{"compound": "ErYCu₂O₂S₂", "space_group": "P4mm", "method": "r2SCAN", "V/N [A^3/atom]": 15}